Computed values

C$_{10}$H$_6$S$_2$ (space group P$\bar{1}$) | r2SCAN+D3(BJ) (remark: doubtful) | reciprocal of the direction-averaged inverse hole effective mass 3.325 m0
CBrN (space group Pmmn), P = 1.5 GPa | LAK | reciprocal of the direction-averaged inverse hole effective mass 1.489 m0
K2NaLaF6 (space group I4/m), +0.75% biaxial strain in the (001) plane | hybrid DFT (HSE06) (remark: doubtful) | reciprocal of the direction-averaged inverse hole effective mass 4.471 m0
PbZn$_4$Se$_5$ (space group I$\bar{4}$m2) | DFT (PBEsol) (remark: doubtful) | reciprocal of the direction-averaged inverse hole effective mass 0.248 m0
HfSn2S2Se4 (space group P3m1) | vdW-DF2 | reciprocal of the direction-averaged inverse hole effective mass 0.725 m0
MgSnBr6 (space group P312) | WC | reciprocal of the direction-averaged inverse hole effective mass 0.486 m0
CdFe2O4 (space group Imma) | DFT (r2SCAN) | reciprocal of the direction-averaged inverse hole effective mass 1.293 m0 | arithmetic mean of the Voigt and Reuss shear moduli 61.43 GPa | modulus of elasticity (Hill average) 164.9 GPa | largest local spin magnetic moment μ$_{spin}$ 3.934 Bohr magnetons | Poisson's ratio (Hill) 0.342
Sn$_4$Se$_3$Te, 2D form, both in-plane lattice constants changed by +1.5% | SCAN+rVV10 | reciprocal of the direction-averaged inverse hole effective mass 0.238 m0
C$_2$H$_6$Hg (space group P2$_1$/c) | HSE06+D3(BJ) (remark: doubtful) | reciprocal of the direction-averaged inverse hole effective mass 2.310 m0
ZnAlAsSe (space group R3m) | DFT (PBEsol) | reciprocal of the direction-averaged inverse hole effective mass 0.236 m0
PbN3Br (space group P21/m, monoclinic) | DFT (r2SCAN) (remark: doubtful) | reciprocal of the direction-averaged inverse hole effective mass 1.233 m0
BaScSiF (space group P4/nmm) | DFT-LDA (remark: doubtful) | reciprocal of the direction-averaged inverse hole effective mass 0.922 m0